Computed values

RPBE//r²SCAN+rVV10 gives the reaction triazole → C2H2N3* + H* (by N-H scission, with the H going to the surface's N; triazole = 1,2,4-triazole) on bare TiN(100) (1.16 nm² cell) (remark: r2SCAN+rVV10 missed its lab check on barriers) a transition-state energy (relative to the separated reactants) of -0.01 eV. rev-vdW-DF2 gives TaCp(CO) adsorbed on Si-terminated TaSi2(10-12) (remark: the surface itself rearranges) a net Bader charge on the adsorbate of -0.80 e, a work function change on adsorption (one adsorbate per 1.53 nm²) of -0.64 eV and a highest harmonic wavenumber of the adsorbate of 3158 cm-1. rev-vdW-DF2 on r²SCAN+rVV10 geometries predicts that the reaction Si-N + H2O → Si-OH + H-N of one molecule with one Si-N bond in hydrogenated amorphous silicon carbonitride (SiCN:H) with 21% H (modelled as Si46N32C26H28) (at one 1.79 Å bond picked for a low transition state and for a low product, with the attacked Si bonded to 1 H and 3 N, and the leaving N to 3 Si at angles of 89° and 120° to the bond) (remark: barely checked against measurements; the glass is a bond-switching model; this glass's gap and easiest reactions may be those of defects; probably about 0.2 eV too low, to judge by coupled cluster on molecules; the highest of 2 saddles) has a transition-state energy (relative to the free gas and the empty glass) of 0.38 eV and an activation barrier (from the molecule's lowest state beside the bond) of 1.03 eV. r²SCAN predicts that a Ga atom (bonded to 5 O; 3.55 Å from the defect) at an O vacancy holding one H (charge +1; as H on metal; the missing O was bonded to 1 In and 2 Ga; nearest metals Ga at 1.7 Å, In at 2.0 Å, Ga at 2.8 Å, Ga at 2.9 Å and Ga at 3.3 Å) in amorphous 2:3:1 indium-gallium-zinc oxide (remark: such values missed their lab check; a learned potential made the glass) has a quadrupole coupling C_Q of ⁷¹Ga of -11.7 MHz and a field-gradient asymmetry η of 0.63.